Calculated properties

Na3Ca3AlP4 [P6_3mc] by DFT (r2SCAN) -> shear modulus G 26.4 GPa, modulus of elasticity in tension 66.3 GPa, Poisson coefficient 0.25, calculated density 2.21 g/cc, bulk modulus (K) 44.9 GPa, universal anisotropic index 0.12 [expt.: Na3Ca3AlP4 (phase not stated): density = 2.21 g/cm³ (200 K, hexagonal, X-ray density)]
La2MgPd3As4 [P-4m2] by DFT (r2SCAN) -> computed E_gap 0.00 eV
LiBaF3 [Pm-3m] by r2SCAN with spin–orbit coupling -> spin-orbit split-off energy 0.14 eV, spin splitting of the valence band 0.00 meV, spin-splitting parameter α of the valence band 0.00 eV Å, conduction band spin-splitting energy 0.00 meV, CB spin-splitting coefficient α 0.00 eV Å
Cr2TiO8 [C2/c] by hybrid DFT (HSE06) -> computed Eg (direct) 3.75 eV, computed Eg^SOC 3.70 eV